Computed values

K5Pb3CuI12 (space group Pm); HSEsol; mean atomic volume 48 A^3/atom
Co35BO35N (space group Pm); r2SCAN+U; mean atomic volume 12 A^3/atom
PrPd3Be2 (space group C2/m); r2SCAN; mean atomic volume 16 A^3/atom
Ru4Rh5 (space group I4/mmm); r2SCAN; mean atomic volume 14 A^3/atom
La2AlIrO6 (space group P2_1/c); PBEsol; mean atomic volume 12 A^3/atom
Cu12Al (space group Im-3); r2SCAN; mean atomic volume 12 A^3/atom
Ni13Pd4PtIn6N4 (space group Pmm2); r2SCAN; mean atomic volume 13 A^3/atom
NaPb2BiSe2S2 (space group R-3m); r2SCAN+rVV10; mean atomic volume 27 A^3/atom